DFT results

adsorbed CoH(PF2) on Al/Co-terminated CoAl(110); rev-vdW-DF2 (remark: some starts fell apart, so it may be short-lived); longest F-P bond length within the adsorbate 1.65 Å; Co-H bond length within the adsorbate 1.69 Å